Calculated properties

compound & system & method & remark & ⁶⁷Zn quadrupolar coupling constant C_Q [MHz] & asymmetry parameter of the nuclear quadrupole interaction \\
\hline
amorphous InGaZnO4 (cooled at 270 K/ps) & Zn atom (bonded to 4 O; 3.61 Å from the defect) at interstitial H (charge -1; as H on metal; nearest metals Zn at 1.7 Å, In at 1.9 Å, Ga at 2.9 Å, In at 3.1 Å and Ga at 3.5 Å) & r2SCAN meta-GGA & such values missed their lab check; a learned potential made the glass; usually not the lowest form at this charge; includes a lasting rearrangement of the glass & 42.6 & 0.57 \\
amorphous In-Zn oxide (In:Zn = 1:5) & Zn atom (bonded to 4 O; to 5 O without the defect; 2.65 Å from the defect) at interstitial H (charge -1; as a hydroxyl; nearest metals Zn at 2.4 Å, Zn at 2.5 Å, Zn at 2.5 Å, Zn at 2.6 Å and Zn at 2.7 Å) & r2SCAN meta-GGA & such values missed their lab check; a learned potential made the glass; metals trap two of the electrons, and in HSE06 such forms are almost never as stable as charge +1; includes a lasting rearrangement of the glass & 16.8 & 0.07 \\